Within DFT (r2SCAN), the lithium strontium arsenide LiSrAs (P-6m2) is found to have a ΔHf of -1.12 eV per atom.
RbNbCl6 (F-43m) was studied in hybrid DFT (HSE06), where its calculated energy band gap equals 3.21 eV.